Simulation summary

compound; system; method; remark; result
free-standing (100) slab of polar orthorhombic (Pca21) HfO2 with 12 cation layers; polar axis along c, clean surfaces; r2SCAN+rVV10; not checked against measurements; "mean interplanar spacing of cation planes 1 and 2 over both film surfaces, indexed from each surface inwards 2.647 Å; mean interplanar spacing of cation planes 2 and 3 over both film surfaces, indexed from each surface inwards 2.632 Å; mean interplanar spacing of cation planes 3 and 4 over both film surfaces, indexed from each surface inwards 2.620 Å; mean interplanar spacing of cation planes 4 and 5 over both film surfaces, indexed from each surface inwards 2.616 Å; mean interplanar spacing of cation planes 5 and 6 over both film surfaces, indexed from each surface inwards 2.615 Å; mean interplanar spacing of cation planes 6 and 7 over both film surfaces, indexed from each surface inwards 2.615 Å"
free-standing (100) slab of polar orthorhombic (Pca21) ZrO2 with 3 cation layers; polar axis along c, clean surfaces; r2SCAN+rVV10; "not checked against measurements; the film left that phase as it relaxed, and what it became depends on the search"; mean interplanar spacing of cation planes 1 and 2 over both film surfaces, indexed from each surface inwards 2.659 Å
free-standing (101) slab of polar orthorhombic (Pca21) Hf0.5Zr0.5O2 with 8 cation layers; polarized along c, alternating planes of hafnium and zirconium, 3 oxygen per 37 Å² of each face exchanged one-to-one for NH; r2SCAN+rVV10; "not checked against measurements; it may have no barrier to the lower form; only metastable"; "out-of-plane distance between metal-ion layers 1 and 2, numbered from the positively poled face 1.671 Å; out-of-plane distance between metal-ion layers 2 and 3, numbered from the positively poled face 1.718 Å; out-of-plane distance between metal-ion layers 3 and 4, numbered from the positively poled face 1.832 Å; out-of-plane distance between metal-ion layers 4 and 5, numbered from the positively poled face 1.846 Å; out-of-plane distance between metal-ion layers 5 and 6, numbered from the positively poled face 1.829 Å; out-of-plane distance between metal-ion layers 6 and 7, numbered from the positively poled face 1.932 Å"